Calculated properties

DFT-HSE06 predicts that a Zn-on-Sn substitution (Zn<sub>Sn</sub>) in cassiterite (stannic oxide) (charge +1, spin 3/2, about Cs symmetry, nucleus: Sn with 6 O at 2.06 to 2.09 Å, 4.24 Å from the atom with the most spin, mean of 2 alike) (remark: a lower, rearranged state exists; the isotropic part lacks core polarization) has a ¹¹⁹Sn isotropic hyperfine parameter of 7.76 MHz and an anisotropic part (A∥ − a)/2 of the ¹¹⁹Sn hyperfine interaction of -0.40 MHz.